Calculations on tetragonal AgHg2TlTe4 (#121) with r²SCAN yield a density of 7.177 g/cm³, a mean distance to the nearest neighbour of 2.814 Å, a lattice constant a of 6.565 Å, a lattice constant c of 13.14 Å and a mean distance from the Tl site to its 4 nearest neighbours of 2.897 Å.

Calculations on trigonal K2Mg2Si2O7 (#162) (under 4.5 GPa) with SCAN0 yield a theoretical smallest direct gap of 8.582 eV.

Calculations on monoclinic SrPb2O2Cl2 (#12) with HSE06 yield a theoretical band gap of 3.38 eV.

Calculations on orthorhombic Mn3CoNi2 (#47) with GGA-PBEsol (remark: not the ground state; without LO-TO splitting) yield a highest zone-center phonon of 288 cm⁻¹.

With PET-OMat-S (machine-learned potential), we obtain for tetragonal InAsS4 (#82) an elastic constant C44 of 7.77 GPa, a Poisson's ratio (Hill average) of 0.282, a longitudinal speed of sound in a polycrystal of 2.614 km/s, a transverse speed of sound in a polycrystal of 1.440 km/s and an elastic Debye temperature of 157.2 K.

With GGA-PBEsol, we obtain for tetragonal Ca2Ir2ZnSi (#99) a shear modulus (Hill average) of 42.55 GPa, a Young's modulus (Hill average) of 104.6 GPa, an elastic constant C11 of 154.3 GPa, an elastic constant C12 of 46.07 GPa, an elastic constant C13 of 35.78 GPa and an elastic constant C33 of 75.17 GPa.

With HSE06, we obtain for orthorhombic Mg3ZnO4 (#47) (-2% strain applied along the [010] axis) a theoretical smallest direct gap of 5.525 eV.

With HSE06, we obtain for hexagonal V3N (#182) a volume of 11.2 Å³ per atom.

With MACE-MPA-0 (machine-learned potential), we obtain for triclinic Ta3NbAs4O4 (#1) a volume of 16.0 Å³ per atom.

Calculations on Rb2AgTlI4 (P2/m) with r²SCAN+rVV10+SOC yield a formation energy of -1.22 eV per atom.

Calculations on rhombohedral K2PbHgCl6 (#146) with PET-MAD-S 1.6 (machine-learned potential) yield a shear modulus (Hill average) of 6.64 GPa, a Young's modulus (Hill average) of 18.40 GPa, an elastic constant C11 of 39.79 GPa, an elastic constant C12 of 27.00 GPa, an elastic constant C13 of 20.74 GPa and an elastic constant C33 of 29.93 GPa.

With r²SCAN50, we obtain for Cd3SeTe2 (P63mc) a theoretical band gap of 3.42 eV.